MoCu3RuNi3 [Cm]
functional: DFT-HSE06
electronic density of states near the Fermi level (within about 0.4 eV): 0.566 states/eV per atom